Simulation summary

crystal & symmetry & system & method & remark & result \\
\hline
Nb4TaHfN6 & P-6m2, no. 187 & Bi dopant on a Nb site (Bi_Nb) (site 1 of 2), 6.25% Bi substitution & hybrid DFT (HSE06) & - & N(E) within ~0.4 eV of EF 0.186 states/eV per atom \\
Fe4IrCoGe2 & P-4m2 & As substituting for Ge, 1 in 8 & DFT (PBEsol) & - & N(E) within ~0.4 eV of EF 0.686 states/eV per atom; spin polarisation near the Fermi level -20.60 %; highest spin moment of any atom 2.752 Bohr magnetons \\
FeNi3 & P4/mmm, no. 123 & Mn dopant on a Ni site (Mn_Ni) (next to 12 Ni), 1 out of 24 & DFT (PBEsol) & - & N(E) within ~0.4 eV of EF 1.186 states/eV per atom; spin polarisation near the Fermi level -39.81 %; total magnetization of the cell 37.8 Bohr magnetons; highest spin moment of any atom 3.128 Bohr magnetons \\
A15 PtNb3 & - & Gd dopant on a Nb site (Gd_Nb), 1 out of 24 & PBEsol+U & - & N(E) within ~0.4 eV of EF 1.025 states/eV per atom; spin polarisation near the Fermi level 0.35 %; total magnetization of the cell 7.025 Bohr magnetons; highest spin moment of any atom 6.936 Bohr magnetons \\
Fe9O10 & P-1, no. 2 & neutral Fe interstitial (Fe_i), 38-atom simulation cell & DFT (LDA) & not the ground state & N(E) within ~0.4 eV of EF 0.745 states/eV per atom; spin polarisation near the Fermi level -51.86 %; total magnetization of the cell 76.1 Bohr magnetons; highest spin moment of any atom 3.620 Bohr magnetons \\
SnPd2SrAs & Cmme, no. 67 & Pb dopant on an As site (Pb_As), 1 out of 6 & r2SCAN-L & - & N(E) within ~0.4 eV of EF 0.491 states/eV per atom \\
Mn3RhTe8 & - & neutral Mn vacancy (V_Mn) in a sheet, 36-atom simulation cell & hybrid DFT (HSE06) & - & N(E) within ~0.4 eV of EF 0.298 states/eV per atom; spin polarisation near the Fermi level 33.17 %; total magnetization of the cell 23.28 Bohr magnetons; highest spin moment of any atom 3.783 Bohr magnetons \\
Al4Ni2PtCo & P4mm, no. 99 & Mn dopant on a Co site (Mn_Co), 1 out of 4 & MS-B86bl & - & N(E) within ~0.4 eV of EF 0.410 states/eV per atom; spin polarisation near the Fermi level 5.76 % \\
ZnSrSb2 & P4/nmm, no. 129 & Ca dopant on a Sr site (Ca_Sr), 1 out of 8 & hybrid DFT (HSE06) & doubtful & N(E) within ~0.4 eV of EF 0.105 states/eV per atom \\
Sn2Zn2Ba3 & C2/m, no. 12 & - & DFT (r2SCAN) & - & N(E) within ~0.4 eV of EF 0.559 states/eV per atom \\
Al4Cu15Ag & P4/mmm, no. 123 & - & hybrid DFT (HSE06) & - & N(E) within ~0.4 eV of EF 0.243 states/eV per atom \\
InAg2 & P-62m, no. 189 & - & HSE03 & doubtful: the k-mesh, or the interpolation on it, may be too coarse & N(E) within ~0.4 eV of EF 0.247 states/eV per atom \\
Ag5Pd4 & C2/m, no. 12 & Pt dopant on a Pd site (Pt_Pd) (next to 8 Ag and 4 Pd), 1 out of 16 & HSE03 & - & N(E) within ~0.4 eV of EF 0.266 states/eV per atom \\
Rh2IrV & P4/mmm, no. 123 & neutral C interstitial defect (C_i), 32-atom simulation cell & DFT (r2SCAN) & - & N(E) within ~0.4 eV of EF 0.653 states/eV per atom \\
Al8Zr3Y & P3m1, no. 156 & Na dopant on a Zr site (Na_Zr) (next to 12 Al, 3 Y and 1 Zr), 1 out of 9 & DFT (PBEsol) & - & N(E) within ~0.4 eV of EF 0.385 states/eV per atom \\
VMoS2Se2 & P-6m2, no. 187 & - & rVV10 & - & N(E) within ~0.4 eV of EF 0.402 states/eV per atom; spin polarisation near the Fermi level -27.93 %; highest spin moment of any atom 0.748 Bohr magnetons \\
Pt3Ru3MoTa & P-6m2, no. 187 & - & DFT (PBEsol) & - & N(E) within ~0.4 eV of EF 0.611 states/eV per atom \\
Sn4Ni2Pt & R-3m, no. 166 & neutral Pt-on-Sn antisite defect (Pt_Sn) (10-fold site), 28-atom simulation cell & HISS & - & N(E) within ~0.4 eV of EF 0.300 states/eV per atom \\
Pd6BaSb4 & P-6m2, no. 187 & As dopant on a Sb site (As_Sb) (9-fold site), 1 out of 12 & DFT (r2SCAN) & - & N(E) within ~0.4 eV of EF 0.469 states/eV per atom \\
ZnNi3Ca2Si4 & C222, no. 21 & Fe dopant on a Ni site (Fe_Ni) (4-fold site), 1 out of 9 & DFT (PBEsol) & - & N(E) within ~0.4 eV of EF 0.476 states/eV per atom; spin polarisation near the Fermi level -4.26 %; highest spin moment of any atom 1.529 Bohr magnetons \\
VHfSi & Fmmm, no. 69 & - & DFT (r2SCAN) & - & N(E) within ~0.4 eV of EF 0.531 states/eV per atom \\
Rh2CaBa3O9 & P-3m1, no. 164 & C dopant on an O site (C_O) (next to 1 Rh), 1 out of 18 & DFT (r2SCAN) & - & N(E) within ~0.4 eV of EF 0.270 states/eV per atom; spin polarisation near the Fermi level -79.41 %; total magnetization of the cell 6 Bohr magnetons; highest spin moment of any atom 1.030 Bohr magnetons \\
FeWV2 & Fm-3m, no. 225 & - & r2SCAN-L & - & N(E) within ~0.4 eV of EF 0.778 states/eV per atom \\
ReNbS4 & P-1, no. 2 & - & r2SCAN+rVV10+SOC & - & N(E) within ~0.4 eV of EF 0.304 states/eV per atom \\
In3Ti5 & Cmmm, no. 65 & - & DFT (LDA) & - & N(E) within ~0.4 eV of EF 1.265 states/eV per atom \\
CoPd2GeSb7 & P1 & - & DFT (r2SCAN) & - & N(E) within ~0.4 eV of EF 0.381 states/eV per atom \\
SrAg2Al5 & Immm & - & DFT (PBEsol) & - & N(E) within ~0.4 eV of EF 0.297 states/eV per atom \\
Au3Ni3Te8 & R-3m, no. 166 & - & r2SCAN+SOC & - & N(E) within ~0.4 eV of EF 0.611 states/eV per atom \\
Sc6SbAs3S2 & P-1, no. 2 & W dopant on a Sc site (W_Sc) (next to 3 As, 2 S and 1 Sb), 1 out of 18 & hybrid DFT (HSE06) & - & N(E) within ~0.4 eV of EF 0.242 states/eV per atom \\
GeSbTe3 & - & 2D slab & HISS & - & N(E) within ~0.4 eV of EF 0.414 states/eV per atom \\
Au5Ba2Sb2As & P-4m2, no. 115 & - & hybrid DFT (HSE06) & doubtful & N(E) within ~0.4 eV of EF 0.264 states/eV per atom \\
Ga3Al3N5P & Cm & neutral Ga vacancy (site 3 of 3), 36-atom cell & DFT (PBEsol) & - & N(E) within ~0.4 eV of EF 0.240 states/eV per atom \\